HSE06 on r2SCAN geometries gives a Ga atom (bonded to 5 O; 3.15 Å from the defect) at interstitial H (charge -1; as a hydroxyl; nearest metals Zn at 2.4 Å, In at 2.5 Å, Zn at 2.6 Å, Zn at 3.0 Å and In at 3.0 Å) in amorphous In-Ga-Zn oxide (In:Ga:Zn = 2:1:2) (remark: such values missed their lab check; a learned potential made the glass; it may ionize in a larger cell; metals trap two of the electrons, and in HSE06 such forms are almost never as stable as charge +1; includes a lasting rearrangement of the glass) a C_Q(⁷¹Ga) of -10.4 MHz.

DFT-r2SCAN predicts that an O atom (bonded to 2 In and 2 Ga; 3.48 Å from the defect) at interstitial H (charge -1; as a hydroxyl; nearest metals Ga at 2.2 Å, Ga at 2.3 Å, Ga at 2.3 Å, Ga at 2.6 Å and Ga at 2.7 Å) in non-crystalline In-Ga oxide of metal composition In:Ga = 1:5 (remark: such values missed their lab check; a learned potential made the glass; metals trap two of the electrons, and in HSE06 such forms are almost never as stable as charge +1; includes a lasting rearrangement of the glass) has a ¹⁷O quadrupolar coupling constant C_Q of 1.27 MHz and an EFG asymmetry parameter η of 0.68.

DFT-PBEsol predicts that the band of the C-C stretch of CH3 bonded to C (mixed with the antisymmetric N-C stretch of CH2 bonded to C and N; rock of CH3 bonded to C; one mode per cell) at the reacting site after the step O-SiMe3* + SiH2(NEt2)2 → O-SiH2(NEt2)* + SiMe3(NEt2) (earlier: SiMe3(NMe2) binds at O-H and loses NMe2 as HNMe2) on SiO2(101) (α-cristobalite, 4.9 single silanols/nm²) (lateral cell size 1.6 nm²) (remark: not checked against measurements; the product may have lower forms) has an IR band intensity per simulation cell (electric field along the surface normal) of 0.0 km/mol.

r2SCAN ΔSCF on r2SCAN+rVV10 geometries predicts that an N atom (in C8H20N2Si; bonded to 2 C and Si, and to Ru of the surface) of reacted SiH2(NEt2)2 (split into C8H20N2Si (on O and Ru) and 2 × H (on Ru)) on Ru(0001)-(2×2) with 0.25 ML of O in hcp sites (adsorbed at an areal density of 0.57/nm²) (remark: not checked against measurements; other products may be lower) has a core-level N 1s binding-energy shift (relative to N bonded to 2 C and Si in gaseous SiH2(NEt2)2, after adding the adsorbate-free surface's work function) of 0.16 eV, an initial-state part of the N 1s shift (relative to N bonded to 2 C and Si in gaseous SiH2(NEt2)2, after adding the adsorbate-free surface's work function) of 2.74 eV and a final-state (screening) part of the N 1s shift (relative to N bonded to 2 C and Si in gaseous SiH2(NEt2)2, after adding the adsorbate-free surface's work function) of -2.58 eV.

rev-vdW-DF2//r2SCAN+rVV10 predicts that GaEt3 adsorbed on amorphous HfO2 with 6.7 F per nm² (molecular adsorption, coverage 0.84 nm⁻²) (remark: not checked against measurements; one small patch, and a learned potential made the glass; the surface is metastable, as it has a lower form) has an adsorption energy, negative when adsorption is favourable of -1.11 eV.

HSE06+D3(BJ) predicts that an O DB (two Hf backbonds) + H near the a-HfO2/ML-MoS2 interface (1.2 Å into the a-HfO2 from interface 2) (remark: one site in one model; a lower structure may be missing; not checked against measurements) has a H binding energy at fixed charge state q = 0 (free-atom reference, positive = bound) of 5.10 eV, a H binding energy vs. the free atom, positive when bound, EF at the 1L-MoS2 mid-gap of 4.29 eV and an E_bind (free H atom reference, >0 = bound), EF = E_CBM of single-layer MoS2 of 3.23 eV.

DFT-r2SCAN predicts that interstitial H in the Si2N2O/Si(001) interface region (distance to interface 2 = 0.4 Å, in a-Si2N2O, CN(N) = 1 at q = +1, CN(N) = 1 at q = -1) (remark: one site in one model; the H stays a proton, with its electrons on the stack's own atoms; the same calculation in HSE06 missed its lab check) has a U_eff = E(q+1) + E(q−1) − 2E(q) at q = 0 of -0.76 eV.

DD-r2SCAN + one-dimensional multiphonon theory with HSE06 coupling gives the point defect Ni_Ge in tetragonal GeO2 (overall spin moment 1 μB when the defect charge is -1, 2 μB when it is -2) (remark: a lower electronic state was found; from an extrapolated curve; other routes probably dominate; such values missed their lab check badly, and real capture can be far faster) a σp(T = 300 K) for direct multiphonon capture of a hole at a defect of charge -2 of 9e-24 cm².

HSE06 ΔSCF on r2SCAN geometries gives a Ga atom (neighbours O at 1.89, 1.90, 1.96 and 2.02 Å; H at 1.69 Å; nearest metal In at 3.09 Å; 1.69 Å from the defect) at interstitial H (charge -1; as H on metal; nearest metals Ga at 1.7 Å, In at 1.9 Å, Ga at 3.1 Å, Ga at 3.2 Å and In at 3.2 Å) in non-crystalline In-Ga oxide of metal composition In:Ga = 1:2 (remark: not checked against measurements; a learned potential made the glass; usually not the lowest form at this charge; includes a lasting rearrangement of the glass; without the cell's charged background, about 0.2 eV higher per unit of positive charge) a XPS chemical shift ΔEb of the Ga 2p level relative to its mean in the defect-free film of 0.14 eV.

DD-PBE0 on HSE06 geometries predicts that the Hf_La-H_i complex in A-La2O3 (charge -1, spin 1/2, about Cs symmetry, nucleus: La with 7 O at 2.36 to 2.84 Å, 3.86 Å from the atom with the most spin) (remark: hardly checked against measurements for such a metal; a lower, rearranged state exists; the cell is far too small for this state; the orbital term is left out, and may be large; the isotropic part lacks core polarization) has a ¹³⁹La Fermi contact hyperfine coupling of -8.47 MHz and a ¹³⁹La dipolar hyperfine term A_dip (A∥ = A_iso + 2A_dip) of 4.71 MHz.

PBE0-D3(BJ)/SMD//B3LYP-D4 predicts that HOCl + SiH2(OH)(PH2) → HCl + SiH2(OH)(OPH2) (in water) (undissociated solutes at 1 mol L⁻¹ in pure water, no explicit solvent molecules) (remark: checked against only a few measurements) has a change in Gibbs energy on reaction at 25 °C of -293.3 kJ/mol.

r2SCAN-D4//ωB97X-D3(BJ) predicts that the gas-phase dissociative ionization e⁻ + NiH(dmamp) → Ni(dmamp) + H⁺ + 2 e⁻ (dmamp: 1-dimethylamino-2-methyl-2-propoxo) (remark: not checked against measurements) has a thermochemical onset at 0 K of 16.61 eV.

HSE06 (partly with r2SCAN force constants) + T-matrix and Boltzmann transport predicts that Ta on Al's site in wurtzite AlN (P63mc) (charge +1, 1 unpaired electron, no free-carrier scattering, averaged over directions) (remark: the same calculation in r2SCAN missed its lab check on dopants that give free carriers; the defect's scattering is probably a little low; leaves out scattering by the defect's spin or reorientation; from a small supercell, whose images affect the defect strongly; the force constants are rough) has a concentration of defects at which the phonon thermal conductivity at 300 K falls by 10% of 1.3e+18 cm⁻³ and a concentration of defects at which the phonon thermal conductivity at 300 K falls by 50% of 3.1e+19 cm⁻³.

harmonic transition-state theory on RPBE//rev-vdW-DF2 gives the reaction Ir(EtCp)(cod)* → Ir(EtCp)* + cod* on Ir(111) precovered with 1.2 (EtCp) per nm² (1.61 nm² cell, cod: 1,5-cyclooctadiene) (remark: a lower path, on which other bonds change too, may exist; DFT didn't follow the whole path; may be too fast, as any rise to the separated fragments isn't counted) a common logarithm of the reaction probability per surface collision from the gas phase at 300 °C, layer blocking not included of -33.2.

PBE0-D3(BJ)//ωB97X-D3(BJ) predicts that the gas-phase protolysis Nb((CH3)3CN)(N(CH3)2)3 + (CH3)3CNH2 → Nb((CH3)3CNH)((CH3)3CN)(N(CH3)2)2 + HN(CH3)2 (remark: the same calculation in ωB97M-V missed its lab check on transition metals' reaction enthalpies) has a ΔrH(298 K) of -0.2 kJ/mol.

rev-vdW-DF2 predicts that HI adsorbed on the Si-terminated NbSi2(10-12) surface pre-covered by 5.2 I nm⁻² (simulation cell of 1.53 nm² in the surface plane) has a d(I_ads–Si_surf), shortest of 3.11 Å and a r(I–H) within the adsorbate of 1.71 Å.